1. MgGa<sub>2</sub> intermetallic in Imma: DFT (PBEsol) resistivity at 300 K of a square wire 8 nm wide 23.4 μΩ cm
2. strontium calcium nitride (SrCaN) in R3m: DFT (PBEsol) resistivity at 300 K of a square wire 8 nm wide 28.9 μΩ cm, product of density and phonon-limited resistivity at 300 K 31.6 μΩ cm g/cm³
3. TlTh₃N in #221: DFT (PBEsol) resistivity at 300 K of a square wire 8 nm wide 34.5 μΩ cm
4. actinium boride (AcB<sub>6</sub>) in Pm-3m: DFT (PBEsol) resistivity at 300 K of a square wire 8 nm wide 26.9 μΩ cm
5. YRh2Si2 in I4/mmm: DFT (PBEsol) resistivity at 300 K of a square wire 8 nm wide 21.6 μΩ cm
6. potassium cadmium phosphide (K<sub>5</sub>CdP) in P-6m2: DFT (PBEsol) resistivity at 300 K of a square wire 8 nm wide 28.7 μΩ cm
7. potassium hafnium nitride (KHf<sub>3</sub>N<sub>4</sub>) in R-3m: DFT (PBEsol) resistivity at 300 K of a square wire 8 nm wide 100.3 μΩ cm
8. sodium aluminum germanide (Na<sub>4</sub>AlGe) in P4/nmm: DFT (PBEsol) resistivity at 300 K of a square wire 8 nm wide 31.3 μΩ cm
9. barium rhodium phosphide (BaRh<sub>2</sub>P<sub>2</sub>) in I4/mmm: DFT (PBEsol) resistivity at 300 K of a square wire 8 nm wide 41.8 μΩ cm
10. copper selenide (CuSe<sub>2</sub>) in R-3m: DFT (PBEsol) resistivity at 300 K of a square wire 8 nm wide 29.2 μΩ cm
11. TlZr₂N MAX phase: DFT (PBEsol) resistivity at 300 K of a square wire 8 nm wide 55.7 μΩ cm
12. HfTaCAs in P-3m1: DFT (PBEsol) resistivity at 300 K of a square wire 8 nm wide 54.2 μΩ cm
13. B2 BeNi: DFT (PBEsol) resistivity at 300 K of a square wire 8 nm wide 18.7 μΩ cm
14. lanthanum ruthenium germanide (LaRuGe) in P4/nmm: DFT (PBEsol) resistivity at 300 K of a square wire 8 nm wide 54.1 μΩ cm
15. SrPd<sub>2</sub>Cu<sub>3</sub> intermetallic in P6/mmm: DFT (PBEsol) resistivity at 300 K of a square wire 8 nm wide 21.5 μΩ cm
16. CsCl-type LuPd in Pm-3m: DFT (PBEsol) resistivity at 300 K of a square wire 8 nm wide 14.1 μΩ cm